Calculated properties

compound	symmetry	system	method	calculated Eg^dir [eV]
ordered Sc0.25In0.25Al0.5N	C2/m	at 6 GPa	PBEsol	2.062
NO2	P-1	at 2 GPa	HSE06+D3	4.099